DFT results

Ag1 Sr3 (No. 62) by DFT-r2SCAN => calculated density 3.58 g/cc